DFT results

According to r²SCAN+rVV10, rhombohedral Sb$_{10}$Se$_{3}$ (#166) has a bulk modulus of 38 GPa.

At the r2SCAN meta-GGA level, CdAsP (I212121) shows a bulk modulus of 48 GPa.